When an I atom (bonded to Ti, and to Hf of the surface) of intact adsorbed TiI4 on amorphous HfO₂ with a surface OH density of 6.7 nm⁻² (areal coverage of 0.84 per square nanometer) is calculated with r2SCAN+rVV10 (remark: one small patch, and a learned potential made the glass), the I–Ti bond length is 2.83 Å, the r(I_ads–Hf_surf) is 3.31 Å and the vertical offset Δz from the highest non-H atom of the pre-adsorption surface is -0.3 Å.
When a rearranged form of fluorinated α-Al2O3(1-102), with terminal F and bridging F, after adsorbing 4.9 HF per nm² (periodic surface cell, 1.22 nm² in area) is calculated with RPBE//r2SCAN+rVV10 (remark: a rebuilt layer, which a real surface needn't reach), the vacuum level shift relative to the unmodified surface, referenced to the electrostatic potential deep in the slab is 0.15 eV.